First-principles data

crystal	system	method	remark	defect level (+1/0) above EV of a-InGaZnO4 [eV]
an O vacancy with added NH near the interface of amorphous Al2O3 on amorphous InGaZnO4	6.4 Å into the amorphous InGaZnO4 from interface 1	DFT-HSE06	one site in one model; a metastable level; this method missed its lab check	1.16
nitrogen on oxygen's site with extra hydrogen near the interface of amorphous SiO2 on amorphous InGaZnO4, model 2	within non-crystalline InGaZnO4, 1.5 Å from interface no. 1	DFT-r2SCAN	one site in one model; one charge is only metastable; the glass itself may hold the carrier; the passivant doesn't stay bonded at the defect; the same calculation in HSE06 missed its lab check	-0.24